Simulation summary

Task: estimate the r²SCAN+rVV10 result for hexagonal RuHf₆Sb₂ (No. 189) (partner: Mg(0001)).
Answer: r2SCAN+rVV10 work of adhesion Wad with Mg(0001) 2.25 J m-2 and adhesion-to-cohesion ratio for contact with magnesium (0001) at the r²SCAN-rVV10 level 1.59

Task: estimate the r²SCAN+rVV10 result for trigonal Ta₆CN₂ (No. 162) (partner: Mg(0001)).
Answer: r2SCAN+rVV10 work of adhesion Wad with Mg(0001) 3.25 J m-2